First-principles data

With DFT-PBE, we obtain for GeNbTa in P3m1 a lowest zone-center optical phonon frequency (negative if imaginary) of 127.0 1/cm. With DFT-PBEsol, we obtain for Al₂FeLa₃O₉ in P4/mmm ((001) plane strained biaxially by +0.8%) (remark: doubtful) a largest local spin magnetic moment μ_spin of 2.093 Bohr magnetons. With DFT-PBEsol, we obtain for 2H delafossite copper(I) gallium oxide ((0001) plane strained biaxially by +3%) (remark: doubtful) an orientationally averaged effective hole mass (harmonic average) of 3.402 m₀. Calculations on CGe₃ in P4̄m2 with DFT-PBEsol yield a stiffness matrix element C44 of 77.16 GPa, a VRH Poisson's ratio of 0.255, a calculated Vickers hardness (empirical relation) of 9.389 GPa, a speed of sound (longitudinal, polycrystalline) of 5.784 km/s, a transverse acoustic velocity v_T in polycrystalline form of 3.316 km/s and a Debye characteristic temperature from elastic data of 427.6 K. Calculations on Ga₃O₆Sc in Cm with rSCAN (remark: doubtful: it includes the strain energy of another functional's geometry) yield a ΔH_f of -2.56 eV atom⁻¹. With DFT-PBEsol, we obtain for CdMnTe₂ in I4̄2d (remark: not the ground state) a ΔH_f of -0.14 eV atom⁻¹. With DFT (LDA), we obtain for Au2PdIn in P4/mmm a lowest zone-center optical phonon frequency (negative if imaginary) of 81.53 1/cm. Calculations on Ba2SrTi3O9 in Pm (-1.2% biaxial strain in the (001) plane) with DFT-r2SCAN yield an orientationally averaged effective hole mass (harmonic average) of 1.240 m₀, an energy relative to the unstrained structure of 2.476 meV per atom and a mean in-plane stress (negative in compression) of -2.588 GPa. Calculations on WReS4 in P-6m2 (at 1 GPa) with rVV10 yield a volume per atom of 18.2 Å³ per atom. Calculations on KCdI3 in Pm-3m (at 2 GPa) with DFT-r2SCAN (remark: without LO-TO splitting) yield a highest Γ-point phonon frequency of 146 1/cm. With PET-MAD-S 1.6 (machine-learned potential), we obtain for RuCuAl2 in Cmmm a volume per atom of 13.0 Å³ per atom. With HSE06@PBE, we obtain for 2H-SiC in P63mc (-1% biaxial strain in the (11-20) plane) a calculated direct gap E_g,dir of 4.984 eV. In experiments on unstrained SiC (3C, F-43m), the smallest direct gap is 6.0 eV (298 K). With DFT-PBEsol, we obtain for ClCu₂N in P4̄m2 a density of states within about 0.2 eV of the Fermi energy of 0.453 states/eV per atom and an avg. Fermi velocity v_F of 3.635 10⁵ m/s. With MACE-MPA-0 (machine-learned potential), we obtain for BeTe₄Zn₃ in Cm (Cm ordering, 42% unlike pairs) a volume per atom of 28.0 Å³ per atom. With DFT-PBEsol, we obtain for CTaTi in R3m a lattice constant a of 3.085 Å, a c lattice constant of 14.48 Å, a crystal density of 10.05 g cm⁻³ and an average distance from each atom to its closest neighbor of 2.117 Å. With DFT-PBEsol, we obtain for CoIrNi₂Si₈ in R3m (P = 6 GPa) a lattice constant a of 3.787 Å, a c lattice constant of 37.62 Å, a crystal density of 6.327 g cm⁻³, an average distance from each atom to its closest neighbor of 2.290 Å and an avg. NN distance at the Ir site (8 neighbors) of 2.410 Å. Calculations on a sheet of AgInI2 (+1.6% uniaxial strain along a shortest lattice vector, other dimensions held) with DFT-PBE (remark: doubtful: the k-points may have missed a band edge, or a crossing of bands) yield an average electron effective mass of 0.60 m₀. With DFT-PBE, we obtain for AgClInP in P6̄m2 a lattice constant a of 4.669 Å, a c lattice constant of 5.608 Å, a crystal density of 4.534 g cm⁻³, an average distance from each atom to its closest neighbor of 2.696 Å, a minimum first-shell distance around P of 2.696 Å and a longest P bond length in the first coordination shell of 2.804 Å. With r2SCAN+rVV10, we obtain for Sn3CuO4 in P4mm (-2.4% biaxial strain in the (100) plane) a total magnetic moment per atom of 0.12 Bohr magnetons per atom. Calculations on AgPO₃ (silver(I) metaphosphate) in R3m with rSCAN yield a calculated direct gap E_g,dir of 2.013 eV. With DFT-PBEsol, we obtain for CdZnTe2 in P3m1 (at 1.5 GPa) a volume per atom of 29.8 Å³ per atom. With DFT-r2SCAN, we obtain for C₅PbSi₄ in R3m ((0001) plane strained biaxially by -2.4%) an orientationally averaged effective hole mass (harmonic average) of 0.580 m₀. With revPBE+D3(BJ), we obtain for CuF₃Zn in Cmcm (P = 16 GPa) (remark: doubtful) a density of states within about 0.2 eV of the Fermi energy of 0.179 states/eV per atom. With MACE-MPA-0 (machine-learned potential), we obtain for Hf₅N₆W in P4/mmm a bulk modulus B_0 of 302 GPa.